Simulation summary

We ran HSE06 on Fe6C3N2 in R-3m and found that its density of states within about 0.4 eV of the Fermi energy is 0.259 states/eV per atom.